DFT results

| crystal | symmetry | system | method | mean atomic volume [Å³/atom] |
|---|---|---|---|---|
| trigonal HfTiCN | P3m1 | - | PET-OMAD-S (machine-learned potential) | 10.8 |
| trigonal Al3As2Sb | P3m1 | - | r2SCAN meta-GGA | 25.0 |
| triclinic Sc8InGaAl2N12 | P-1 | (001) biaxial strain, ε = -1.5% | DFT (PBE) | 10.7 |
| tetragonal ordered Al0.5In0.5N | P4/mmm | pressurized to 3 GPa | DFT-LDA | 10.3 |
| orthorhombic SnGeSeTe | Pmn2_1 | (010) biaxial strain, ε = +1.5% | rev-vdW-DF2 | 28.4 |
| trigonal YAl3N4 | P3m1 | - | PET-MAD-S 1.6 (machine-learned potential) | 12.2 |
| trigonal Na6Te5O | P31m | - | DFT (PBEsol) | 30.3 |
| Mo2CoNiP2 | P-62m | -0.5% biaxial strain in the (0001) plane | MACE-MPA-0 (machine-learned potential) | 11.9 |